Calculated properties

1. Mn2Pd3Ge [P-3m1], under 6 GPa: MACE-MPA-0 (machine-learned potential) single-crystal elastic constant C11 257.1 GPa, single-crystal elastic constant C12 154.6 GPa, single-crystal elastic constant C13 121.4 GPa, single-crystal elastic constant C33 274.9 GPa, single-crystal elastic constant C44 22.30 GPa
2. HfAgF6 [Fm-3m]: PET-MAD-S 1.6 (machine-learned potential) single-crystal elastic constant C11 35.69 GPa, single-crystal elastic constant C12 90.39 GPa, single-crystal elastic constant C44 4.87 GPa
3. Zr2Pt6B [Fm-3m]: DFT-PBEsol (remark: doubtful: the cell is unstable against strain in DFT) single-crystal elastic constant C11 278.4 GPa, single-crystal elastic constant C12 214.8 GPa, single-crystal elastic constant C44 -261.7 GPa
4. bcc In: MACE-MPA-0 (machine-learned potential) single-crystal elastic constant C11 32.31 GPa, single-crystal elastic constant C12 33.87 GPa, single-crystal elastic constant C44 6.02 GPa
5. PbTe [P63/mmc], started as wurtzite: PET-MAD-S 1.6 (machine-learned potential) single-crystal elastic constant C11 36.54 GPa, single-crystal elastic constant C12 45.72 GPa, single-crystal elastic constant C13 2.49 GPa, single-crystal elastic constant C33 85.68 GPa, single-crystal elastic constant C44 5.88 GPa, E − E(NiAs-type) 120.4 meV per atom
6. Sn2Ge [Fm-3m]: SevenNet-0 (machine-learned potential) single-crystal elastic constant C11 41.42 GPa, single-crystal elastic constant C12 37.37 GPa, single-crystal elastic constant C44 -4.78 GPa
7. CoAg2AuIn2 [P3m1]: PET-OMat-S (machine-learned potential) single-crystal elastic constant C11 134.8 GPa, single-crystal elastic constant C12 84.86 GPa, single-crystal elastic constant C13 64.11 GPa, single-crystal elastic constant C33 143.1 GPa, single-crystal elastic constant C44 13.13 GPa
8. MnFeAu4Ga2 [P4/mmm]: MACE-MPA-0 (machine-learned potential) (remark: doubtful: it relaxed to a cell whose proportions differ from the given one's by over 8%) single-crystal elastic constant C11 164.6 GPa, single-crystal elastic constant C12 77.44 GPa, single-crystal elastic constant C13 112.8 GPa, single-crystal elastic constant C33 123.5 GPa, single-crystal elastic constant C44 36.26 GPa
9. SrCrF6 [R-3m]: MACE-MPA-0 (machine-learned potential) single-crystal elastic constant C11 66.69 GPa, single-crystal elastic constant C12 56.38 GPa, single-crystal elastic constant C13 32.49 GPa, single-crystal elastic constant C33 97.40 GPa, single-crystal elastic constant C44 18.60 GPa
10. Hf3SbN [Pm-3m]: DFT-PBEsol (remark: doubtful: the cell is unstable against strain in DFT) single-crystal elastic constant C11 124.0 GPa, single-crystal elastic constant C12 182.8 GPa, single-crystal elastic constant C44 1.73 GPa
11. TaPd2In [P4/mmm], constrained to the ZrPd2In lattice: MACE-MPA-0 (machine-learned potential) single-crystal elastic constant C11 88.89 GPa, single-crystal elastic constant C12 109.7 GPa, single-crystal elastic constant C13 58.71 GPa, single-crystal elastic constant C33 78.13 GPa, single-crystal elastic constant C44 34.88 GPa
12. Pt3Sn [Fm-3m]: PET-MAD-S 1.6 (machine-learned potential) (remark: doubtful: the cell is unstable against strain in DFT) single-crystal elastic constant C11 133.4 GPa, single-crystal elastic constant C12 210.1 GPa, single-crystal elastic constant C44 62.46 GPa
13. Na2ZnSiTe4 [I-4]: DFT-PBEsol (remark: doubtful: the cell is unstable against strain in DFT) single-crystal elastic constant C11 46.90 GPa, single-crystal elastic constant C12 21.74 GPa, single-crystal elastic constant C13 20.63 GPa, single-crystal elastic constant C33 18.07 GPa, single-crystal elastic constant C44 11.06 GPa
14. B2 RhFe [Pm-3m], on the lattice of RhGa: DFT (r2SCAN) (remark: doubtful) single-crystal elastic constant C11 280.7 GPa
15. NiFe [Pm-3m]: DFT (r2SCAN) (remark: doubtful: the cell is unstable against strain in DFT) single-crystal elastic constant C11 119.1 GPa, single-crystal elastic constant C12 212.9 GPa, single-crystal elastic constant C44 36.79 GPa
16. AgCu2LaBi2 [P-3m1]: MACE-MPA-0 (machine-learned potential) single-crystal elastic constant C11 93.95 GPa, single-crystal elastic constant C12 52.57 GPa, single-crystal elastic constant C13 49.54 GPa, single-crystal elastic constant C33 94.57 GPa, single-crystal elastic constant C44 -1.85 GPa
17. Cu5NiSn2 [R3m]: PET-OMat-S (machine-learned potential) single-crystal elastic constant C11 183.8 GPa, single-crystal elastic constant C12 99.26 GPa, single-crystal elastic constant C13 75.69 GPa, single-crystal elastic constant C33 206.2 GPa, single-crystal elastic constant C44 21.52 GPa
18. CaTeSe2 [P4mm]: PET-OMat-S (machine-learned potential) single-crystal elastic constant C11 57.86 GPa, single-crystal elastic constant C12 79.46 GPa, single-crystal elastic constant C13 9.11 GPa, single-crystal elastic constant C33 62.36 GPa, single-crystal elastic constant C44 -1.94 GPa
19. TaCo [Pm-3m]: MACE-MPA-0 (machine-learned potential) (remark: not the ground state) single-crystal elastic constant C11 188.3 GPa, single-crystal elastic constant C12 236.3 GPa, single-crystal elastic constant C44 48.13 GPa
20. USn [Pm-3m]: SevenNet-l3i5 (machine-learned potential) (remark: doubtful: the cell is unstable against strain in DFT) single-crystal elastic constant C11 66.49 GPa, single-crystal elastic constant C12 91.69 GPa, single-crystal elastic constant C44 37.21 GPa
21. Zr3Sn [P6_3/mmc]: DFT (r2SCAN) (remark: doubtful: the cell is unstable against strain in DFT) single-crystal elastic constant C11 50.24 GPa, single-crystal elastic constant C12 192.9 GPa, single-crystal elastic constant C13 69.74 GPa, single-crystal elastic constant C33 193.5 GPa, single-crystal elastic constant C44 35.83 GPa
22. Al2Au2Sn [P3m1]: MACE-MPA-0 (machine-learned potential) single-crystal elastic constant C11 74.90 GPa, single-crystal elastic constant C12 65.60 GPa, single-crystal elastic constant C13 56.87 GPa, single-crystal elastic constant C33 74.52 GPa, single-crystal elastic constant C44 10.05 GPa
23. MgPb5Se2Te4 [P3m1]: PET-OMat-S (machine-learned potential) single-crystal elastic constant C11 42.88 GPa, single-crystal elastic constant C12 42.36 GPa, single-crystal elastic constant C13 10.06 GPa, single-crystal elastic constant C33 85.34 GPa, single-crystal elastic constant C44 9.41 GPa
24. Cu6Sn [R-3m]: PET-OMAD-S (machine-learned potential) single-crystal elastic constant C11 215.3 GPa, single-crystal elastic constant C12 99.47 GPa, single-crystal elastic constant C13 84.83 GPa, single-crystal elastic constant C33 185.9 GPa, single-crystal elastic constant C44 25.91 GPa
25. Heusler ScPt2Al: PET-OMAD-S (machine-learned potential) single-crystal elastic constant C11 157.1 GPa, single-crystal elastic constant C12 163.1 GPa, single-crystal elastic constant C44 29.89 GPa
26. La2CdZnBi2O2 [P-4m2]: BEEF-vdW single-crystal elastic constant C11 100.9 GPa, single-crystal elastic constant C12 31.78 GPa, single-crystal elastic constant C13 26.40 GPa, single-crystal elastic constant C33 58.49 GPa, single-crystal elastic constant C44 0.15 GPa
27. YAuTe2 [P-3m1]: DFT-PBEsol (remark: doubtful: the cell is unstable against strain in DFT) single-crystal elastic constant C11 86.93 GPa, single-crystal elastic constant C12 46.56 GPa, single-crystal elastic constant C13 53.95 GPa, single-crystal elastic constant C33 112.9 GPa, single-crystal elastic constant C44 6.07 GPa
28. Cd2NF [I4_1/amd]: SevenNet-l3i5 (machine-learned potential) single-crystal elastic constant C11 28.69 GPa, single-crystal elastic constant C12 186.4 GPa, single-crystal elastic constant C13 52.45 GPa, single-crystal elastic constant C33 58.12 GPa, single-crystal elastic constant C44 24.34 GPa
29. Ag [I4/mmm]: EAM (force field) (remark: doubtful: the cell is unstable against strain in DFT) single-crystal elastic constant C11 97.83 GPa, single-crystal elastic constant C12 114.6 GPa, single-crystal elastic constant C13 91.75 GPa, single-crystal elastic constant C33 105.2 GPa, single-crystal elastic constant C44 43.27 GPa
30. KGaTe2 [I-42d]: DFT-PBEsol (remark: doubtful: the cell is unstable against strain in DFT) single-crystal elastic constant C11 46.57 GPa, single-crystal elastic constant C12 18.40 GPa, single-crystal elastic constant C13 14.11 GPa, single-crystal elastic constant C33 15.97 GPa, single-crystal elastic constant C44 8.72 GPa
31. ordered LaNi2Ga0.5Al1.5 [P-4m2]: PET-OMat-S (machine-learned potential) single-crystal elastic constant C11 134.5 GPa, single-crystal elastic constant C12 51.76 GPa, single-crystal elastic constant C13 86.04 GPa, single-crystal elastic constant C33 113.2 GPa, single-crystal elastic constant C44 -290.7 GPa
32. Zr3Rh2Pt [P4/mmm]: PET-OMAD-S (machine-learned potential) single-crystal elastic constant C11 164.4 GPa, single-crystal elastic constant C12 168.1 GPa, single-crystal elastic constant C13 163.6 GPa, single-crystal elastic constant C33 190.3 GPa, single-crystal elastic constant C44 36.57 GPa